First-principles data

Compound & Symmetry & System & lab value & Functional & Remark & Result \\
\hline
B2 nickel monoaluminide & Pm-3m, No. 221 & - & - & DFT-LDA & - & average DOS within approximately ±0.2 eV of the Fermi level 0.394 states/eV per atom; ⟨v$_F$⟩ 7.306 10⁵ m/s; unscreened plasma energy averaged over polarisation directions 7.425 eV; (ρλ)_avg over directions 7.147 10⁻¹⁶ Ω m² \\
strontium tin sulfide (SrSnS$_3$) & Amm2, No. 38 & at 4.5 GPa & - & DFT (PBE) & - & average DOS within approximately ±0.2 eV of the Fermi level 0.210 states/eV per atom \\
intermetallic Ru$_2$Co$_2$PtAl$_5$ & P4mm, No. 99 & +2.4% uniaxial strain along [001], other dimensions held & - & DFT (PBE) & - & average DOS within approximately ±0.2 eV of the Fermi level 0.419 states/eV per atom; spin polarisation in the vicinity of the Fermi level 6.32 %; max. atomic spin moment m$_s$ 0.375 μ_B; energy difference ΔE with respect to the unstrained lattice 6.902 meV atom⁻¹; axial stress under uniaxial loading (tensile positive) 7.026 GPa \\
ScCoH2 & Pmmm & - & - & DFT (PBEsol) & - & average DOS within approximately ±0.2 eV of the Fermi level 0.607 states/eV per atom; ⟨v$_F$⟩ 2.972 10⁵ m/s; spin polarisation in the vicinity of the Fermi level 0.02 %; max. atomic spin moment m$_s$ 0.108 μ_B \\
Ti5Al2C3 & R-3m & - & - & DFT (PBE) & - & average DOS within approximately ±0.2 eV of the Fermi level 0.319 states/eV per atom \\
intermetallic CaZn$_2$Cu$_3$ & Cmmm, No. 65 & -3% uniaxial strain along [100] & - & r2SCAN meta-GGA & doubtful: the k-mesh, or the interpolation on it, may be too coarse & average DOS within approximately ±0.2 eV of the Fermi level 0.447 states/eV per atom \\
fcc titanium & - & - & Ti (P63/mmc): shear modulus = 43.8 GPa (293 K); Ti (hcp, P63/mmc): Young's modulus = 120 GPa & DFT (PBE) & - & average DOS within approximately ±0.2 eV of the Fermi level 1.722 states/eV per atom; ⟨v$_F$⟩ 3.374 10⁵ m/s; shear modulus (VRH average) 31.80 GPa; VRH-averaged elastic modulus E 86.88 GPa; elastic stiffness c11 125.4 GPa; elastic stiffness c12 99.65 GPa \\
chromium manganese selenide (Cr$_3$MnSe$_4$) & P2/m, No. 10 & - & - & WC & not the ground state & average DOS within approximately ±0.2 eV of the Fermi level 0.615 states/eV per atom; spin polarisation in the vicinity of the Fermi level 19.15 %; max. atomic spin moment m$_s$ 3.693 μ_B \\
Pt4BC & I4/mmm & - & - & DFT-LDA & - & average DOS within approximately ±0.2 eV of the Fermi level 0.315 states/eV per atom \\
copper indium oxide & I4mm, No. 107 & at 8 GPa & - & r2SCAN+D3(BJ) & - & average DOS within approximately ±0.2 eV of the Fermi level 0.204 states/eV per atom; ⟨v$_F$⟩ 5.533 10⁵ m/s \\
CrSi2-type tantalum digermanide & - & +3% uniaxial strain along [0001] & - & r2SCAN meta-GGA & - & average DOS within approximately ±0.2 eV of the Fermi level 0.406 states/eV per atom \\
MnP-type nickel monosilicide & Pnma, No. 62 & +1.6% biaxial strain in the (001) plane & - & r2SCAN meta-GGA & doubtful: the k-mesh, or the interpolation on it, may be too coarse & average DOS within approximately ±0.2 eV of the Fermi level 0.241 states/eV per atom \\
TiAs & P63/mmc & +2% biaxial strain in the (0001) plane, other dimensions held & - & DFT (PBEsol) & - & average DOS within approximately ±0.2 eV of the Fermi level 0.502 states/eV per atom \\
Fe5Rh4Co & P4/m & - & - & DFT (PBE) & - & average DOS within approximately ±0.2 eV of the Fermi level 0.901 states/eV per atom; spin polarisation in the vicinity of the Fermi level -76.60 %; max. atomic spin moment m$_s$ 3.209 μ_B \\
CeNi2As2 & I4/mmm & - & - & PW91 & doubtful & average DOS within approximately ±0.2 eV of the Fermi level 1.275 states/eV per atom; spin polarisation in the vicinity of the Fermi level 35.43 %; max. atomic spin moment m$_s$ 0.259 μ_B \\
Pt2PdNiGe4 & Pm & - & - & r2SCAN meta-GGA & - & average DOS within approximately ±0.2 eV of the Fermi level 0.265 states/eV per atom \\
molybdenum mononitride & P6$_3$/mmc, No. 194 & - & - & MS2 & - & average DOS within approximately ±0.2 eV of the Fermi level 0.351 states/eV per atom \\
ruthenium nickel silicide (RuNi$_3$Si$_4$) & Pm, No. 6 & - & - & r2SCAN+rVV10 & - & average DOS within approximately ±0.2 eV of the Fermi level 0.201 states/eV per atom \\
NbMoN2 & R-3m & - & - & r2SCAN meta-GGA & - & average DOS within approximately ±0.2 eV of the Fermi level 0.662 states/eV per atom; ⟨v$_F$⟩ 5.461 10⁵ m/s \\
alpha-LiBi & - & at 4 GPa & - & r2SCAN meta-GGA & doubtful & average DOS within approximately ±0.2 eV of the Fermi level 0.283 states/eV per atom \\
TaNbW5Mo & R3m & +0.8% biaxial strain in the (0001) plane & - & DFT (PBEsol) & doubtful & average DOS within approximately ±0.2 eV of the Fermi level 0.387 states/eV per atom \\
cobalt(II) iodide & R-3m, No. 166 & at 3 GPa & - & DFT-LDA & - & average DOS within approximately ±0.2 eV of the Fermi level 0.713 states/eV per atom; ⟨v$_F$⟩ 3.161 10⁵ m/s; spin polarisation in the vicinity of the Fermi level 74.96 %; max. atomic spin moment m$_s$ 0.871 μ_B \\
lithium niobium oxide (Li$_4$NbO$_4$) & I4/m, No. 87 & +3% uniaxial strain along [100], other dimensions held & - & DFT (PBEsol) & doubtful & average DOS within approximately ±0.2 eV of the Fermi level 0.029 states/eV per atom \\
LaFeSi & I41md & - & - & DFT (PBE) & - & average DOS within approximately ±0.2 eV of the Fermi level 1.232 states/eV per atom; spin polarisation in the vicinity of the Fermi level -42.57 %; max. atomic spin moment m$_s$ 1.771 μ_B \\